First-principles data

ZrSSe, freestanding sheet, +1% biaxial strain in its plane | DFT-HSE06 (remark: doubtful) | E_vac − E_CBM: 4.8 eV
chromic chloride, freestanding sheet | DFT-r2SCAN | E_vac − E_CBM: 5.0 eV
PbTiBr6, sheet, +3.2% uniaxial strain along a shortest lattice vector, other dimensions held | DFT-PBEsol | E_vac − E_CBM: 5.3 eV
copper monoiodide, freestanding sheet | DFT (LDA) | E_vac − E_CBM: 2.1 eV
As2SeTe2, freestanding sheet | DFT-PBE | E_vac − E_CBM: 3.8 eV
bismuth sulphide, freestanding sheet | DFT-HSE06 | E_vac − E_CBM: 5.0 eV
GeSe, sheet | DFT-PBE | E_vac − E_CBM: 3.4 eV
Bi2Sb2Te3Se3, freestanding sheet, -0.8% biaxial strain in its plane | HSE06@PBE | E_vac − E_CBM: 4.6 eV
GST-124, freestanding sheet | DFT-PBE | E_vac − E_CBM: 4.2 eV
Sn2S3Se, freestanding sheet | DFT-PBEsol | E_vac − E_CBM: 5.3 eV
W3MoS7Te, freestanding sheet | revTPSS (remark: doubtful) | E_vac − E_CBM: 3.7 eV
GeBi2STe3, sheet, +4.5% uniaxial strain in its plane, at right angles to a shortest lattice vector, other dimensions held | DFT-PBE (remark: doubtful) | E_vac − E_CBM: 5.2 eV
BiSb3Se3Te3, freestanding sheet | DFT-PBEsol | E_vac − E_CBM: 4.6 eV
diantimony tritelluride, freestanding sheet | r2SCAN+D4 | E_vac − E_CBM: 3.9 eV
GeO, sheet | DFT (LDA) | E_vac − E_CBM: 3.8 eV
SnSb2Te4, sheet | DFT-PBE | E_vac − E_CBM: 4.3 eV